DFT results

UFe4Al8 in C2/m, neutral missing Al atom (12-fold site), 26 atoms per supercell, pure elements as reference by r²SCAN (remark: doubtful: it includes the strain energy of another functional's geometry) -> energy of formation 2.81 eV
NiSO4 in Cmcm, neutral native O interstitial, 48 atoms per supercell, pure elements as reference by r²SCAN (remark: not the ground state) -> energy of formation 2.49 eV
Sc4Ru3In in P4/mmm, neutral missing In atom, 32 atoms per supercell, pure elements as reference by PBEsol -> energy of formation 1.34 eV
Cu2Al5 in R-3m, neutral Al-on-Cu antisite, 49-atom cell, Al-rich by MS-PBEl (remark: doubtful: it includes the strain energy of another functional's geometry) -> energy of formation 0.09 eV
TiAl2 in I4/mmm, neutral Al vacancy, 27-atom cell, Ti-rich by PBEsol -> energy of formation 1.24 eV
ScMnFeB2 in I-4m2, neutral missing B atom, 25 atoms per supercell, pure elements as reference by r²SCAN (remark: doubtful) -> energy of formation 2.22 eV
Ba3NiN2O in P4/mmm, neutral native Ba interstitial, 28 atoms per supercell, pure elements as reference by r²SCAN -> energy of formation 3.57 eV
Sc2PbHfO6 in R3, neutral Hf-on-Pb antisite, 40-atom cell, from the pure elements by HSE06 -> energy of formation -0.98 eV